First-principles data

Formula  Space group  Case  Method  Remark  Result
RbYIn2Br6  R3  -  DFT (r2SCAN)  -  hole eff. mass (directional harmonic avg.) 1.449 m_e; c11 19.60 GPa; c12 17.53 GPa; c13 9.50 GPa; c33 9.24 GPa
Nb2VC3  P4/mmm  -  DFT-LDA  -  near-Fermi-level density of states (DOS, window half-width ≈ 0.4 eV) 0.486 states/eV per atom
Hf2ZnN  R-3m  -  optB88-vdW  -  formation energy per atom -1.08 eV/atom
CuSi  Pm-3m  -  rSCAN  -  near-Fermi-level density of states (DOS, window half-width ≈ 0.2 eV) 0.374 states/eV per atom; Fermi velocity averaged over the Fermi surface 12.26 10⁵ m/s
InSbTeO6  P312  -  DFT (PBEsol)  -  VRH shear modulus G 23.67 GPa; isotropic Young's modulus in the Voigt–Reuss–Hill (VRH) scheme 62.27 GPa; c11 173.1 GPa; c12 92.49 GPa; c13 29.28 GPa; c33 36.78 GPa
Au2AsPO8  C2  -  DFT (r2SCAN)  without LO-TO splitting  ω_max(Γ) 1034 1/cm
In2GaAlSb2As2  P1  -  rev-vdW-DF2  -  atomic volume 29.6 Å^3/atom
Ti3NbRu4  P4/mmm  -  DFT (PBEsol)  -  atomic volume 14.5 Å^3/atom
ZnAl2Se2S2  P2  -  DFT (PBEsol)  -  effective mass of electrons 0.28 m_e
V2Pt  Fmmm  -  DFT (PBEsol)  -  lowest ω_opt(Γ) (< 0 if imaginary) 128.1 1/cm
Ni2AuCd  P4/mmm  +1% strain along the [100] axis, no transverse cell relaxation  BEEF-vdW  without LO-TO splitting  ω_max(Γ) 201 1/cm
Cu3In2AlO6  C2/m  -  DFT (PBEsol)  doubtful  one-third of the trace of the high-frequency dielectric tensor 5.596; average κ_L at 300 K 15.60 W/mK; direction-averaged lattice contribution to the thermal conductivity at 300 K with every element isotopically pure 15.74 W/mK; zero-frequency electronic refractive index (directional average) 2.366
Fr2ZnF4  I4/mmm  -  DFT (PBEsol)  doubtful  hole eff. mass (directional harmonic avg.) 4.184 m_e
Rb4KAgTe2H2  I4/mmm  -  DFT-LDA  -  effective mass of electrons 0.32 m_e
AuZn2Al6  P-62m  -  MACE-MPA-0 (machine-learned potential)  -  atomic volume 16.8 Å^3/atom
La2Y2Ge2O  I4/mmm  -  hybrid DFT (HSE06)  -  calculated band gap 0.00 eV
K2AgOBr  P4/mmm  -  hybrid DFT (HSE06)  -  calculated band gap 2.36 eV
YCoBN  P4/nmm  -  hybrid DFT (HSE06)  -  c33 324.3 GPa; c44 119.6 GPa; Voigt-Reuss-Hill Poisson ratio ν_VRH 0.275; longitudinal acoustic velocity (polycrystalline average) 7.471 km/s; isotropic aggregate V_S 4.160 km/s; Debye characteristic temperature from elastic data 619.2 K
InAlAsSb  Pmm2  (100) plane strained biaxially by -3.6%  PBEsol on HSE06 bands + SOC  -  direction-averaged μ_e at 300 K 821.7 cm² V⁻¹ s⁻¹; electron mobility at 300 K averaged over directions in the strained plane 726.2 cm² V⁻¹ s⁻¹; electron mobility perpendicular to the strained plane at 300 K 1013 cm² V⁻¹ s⁻¹; μ_p at 300 K (isotropic average) 759.4 cm² V⁻¹ s⁻¹; mean in-plane hole mobility at 300 K (plane of strain) 997.7 cm² V⁻¹ s⁻¹; hole mobility perpendicular to the strained plane at 300 K 282.6 cm² V⁻¹ s⁻¹
PbZn3Se2Te2  Cm  -  PET-OMat-S (machine-learned potential)  -  atomic volume 25.9 Å^3/atom
Rb3LuBr6  R-3  -  DFT (r2SCAN)  -  effective mass of electrons 0.41 m_e
In4HgSeTe2  P2/m  pressurized to 1 GPa  DFT (r2SCAN)  -  lowest ω_opt(Γ) (< 0 if imaginary) 31.63 1/cm
Mg2CoSn  P63/mmc  +1% axial strain in the [11-20] direction  DFT (r2SCAN)  -  lowest ω_opt(Γ) (< 0 if imaginary) 82.09 1/cm
Cu3BiS4  P-43m  -  DFT-LDA  -  lowest ω_opt(Γ) (< 0 if imaginary) 50.27 1/cm